r2SCAN+rVV10 predicts that HNEtMe adsorbed on bare α-Al2O3(0001) (coverage 0.73 per nm², intact) has an adsorption energy (negative if bound) of -2.27 eV.